DFT results

| compound | space group | method | formation energy [eV/atom] |
|---|---|---|---|
| Ca4OsN4 | P-1 | r2SCAN | -0.8 |
| IrAl3 | P63/mmc | r2SCAN | -0.7 |